TaCl₅/hydroxylated m-HfO₂(1̄11), OH density 2.3 nm⁻² terminal and 2.3 nm⁻² bridging, 0.76 intact molecules per nm² | r²SCAN+rVV10 (remark: a bond of the surface opens) | min. d(Cl–Hf), adsorbate Cl to surface Hf 2.62 Å | min. d(Ta–O), adsorbate Ta to surface O 1.87 Å | min. d(H···Cl), H-bond with surface O-H as the donor 2.18 Å | largest Ta-Cl bond length change upon adsorption 0.212 Å